First-principles data

GGA-PBEsol run on C3 Si2 Ta1 in #119 (remark: without LO-TO splitting) finished: top optical phonon = 788 cm-1
rev-vdW-DF2 run on Sb2S2Te in R-3m (remark: without LO-TO splitting) finished: top optical phonon = 249 cm-1
PET-OMat-S (machine-learned potential) run on HfTiPdCu in P4mm (remark: without LO-TO splitting) finished: top optical phonon = 253 cm-1
MACE-MPA-0 (machine-learned potential) run on Ca5 O6 Sr1 in #12 (remark: without LO-TO splitting) finished: top optical phonon = 451 cm-1
SevenNet-l3i5 (machine-learned potential) run on C4 Mo1 Si1 W2 in #156 (remark: without LO-TO splitting) finished: top optical phonon = 872 cm-1
PET-MAD-S 1.6+D3(BJ) (machine-learned potential) run on GaAl4N5 in I-4 (remark: without LO-TO splitting) finished: top optical phonon = 736 cm-1
PET-MAD-S 1.6 (machine-learned potential) run on Hf2 Si4 Ta3 in #14 (remark: without LO-TO splitting) finished: top optical phonon = 448 cm-1
GGA-PBEsol run on Pd6 Y1 Zn5 in #65 (remark: without LO-TO splitting) finished: top optical phonon = 213 cm-1
EAM (force field) run on Al5 Co2 Ta1 in #139 (remark: doubtful: it relaxed to a cell whose proportions differ from the given one's by over 8%; without LO-TO splitting) finished: top optical phonon = 303 cm-1
GGA-PBEsol run on N2 Se2 Sr5 in #12 (remark: without LO-TO splitting) finished: top optical phonon = 365 cm-1
MACE-MPA-0 (machine-learned potential) run on Ca1 Ni1 Ru1 Si2 in #119 (remark: without LO-TO splitting) finished: top optical phonon = 326 cm-1
GGA-PBEsol run on Co1 Ti2 Zn1 in #123 (remark: without LO-TO splitting) finished: top optical phonon = 296 cm-1
PET-OMat-S (machine-learned potential) run on Mg4 Ni1 Rh1 in #123 (remark: without LO-TO splitting) finished: top optical phonon = 310 cm-1
GGA-PBEsol run on Bi2 Co1 Hf4 in #140 (remark: without LO-TO splitting) finished: top optical phonon = 308 cm-1
MACE-MPA-0 (machine-learned potential) run on MgSc2SnO6 in P-3m1 (remark: doubtful: it relaxed to a cell whose proportions differ from the given one's by over 8%; without LO-TO splitting) finished: top optical phonon = 824 cm-1
GGA-PBEsol run on F6 Fe1 Li1 Ra1 in #149 (remark: without LO-TO splitting) finished: top optical phonon = 505 cm-1
MACE-MPA-0 (machine-learned potential) run on BaSrCa2Sb2O in I4mm (remark: without LO-TO splitting) finished: top optical phonon = 284 cm-1
PET-OMat-S (machine-learned potential) run on Nb5 Ta4 Ti1 in #123 (remark: without LO-TO splitting) finished: top optical phonon = 198 cm-1
PET-MAD-S 1.6 (machine-learned potential) run on Cu1 Rh1 Si2 Zr1 in #119 (remark: without LO-TO splitting) finished: top optical phonon = 512 cm-1
GGA-PBEsol run on As1 B5 P2 Sb2 in #5 (remark: without LO-TO splitting) finished: top optical phonon = 745 cm-1
GGA-PBEsol run on MgLaRhSi2 in I-4m2 (remark: without LO-TO splitting) finished: top optical phonon = 378 cm-1
GGA-PBEsol run on Co4CuGa5 in P4/mmm (remark: without LO-TO splitting) finished: top optical phonon = 256 cm-1
GGA-PBEsol run on Al6 Cu3 Ni1 in #156 (remark: without LO-TO splitting) finished: top optical phonon = 376 cm-1
GGA-PBEsol run on Al5 Ni1 Sc3 in #189 (remark: without LO-TO splitting) finished: top optical phonon = 371 cm-1
MACE-MPA-0 (machine-learned potential) run on Co2NiCu in I-4m2 (remark: without LO-TO splitting) finished: top optical phonon = 251 cm-1
GGA-PBEsol run on C6 Nb1 Zr5 in #12 (remark: without LO-TO splitting) finished: top optical phonon = 678 cm-1
PET-OMat-S (machine-learned potential) run on Mg1 Pb1 S3 Sn1 in #156 (remark: without LO-TO splitting) finished: top optical phonon = 266 cm-1
GGA-PBEsol run on TiTaW2 in F-43m (remark: without LO-TO splitting) finished: top optical phonon = 266 cm-1
GGA-PBEsol run on Cs4RhO4 in I4/m (remark: not the ground state; without LO-TO splitting) finished: top optical phonon = 620 cm-1
GGA-PBEsol run on Ag1 Co1 Ru2 in #156 (remark: without LO-TO splitting) finished: top optical phonon = 291 cm-1
GGA-PBEsol run on Mn2Fe3Co2 in C2/m (remark: without LO-TO splitting) finished: top optical phonon = 317 cm-1
rVV10 run on Hf1 Se8 Ti2 Zr1 in #12 (remark: without LO-TO splitting) finished: top optical phonon = 261 cm-1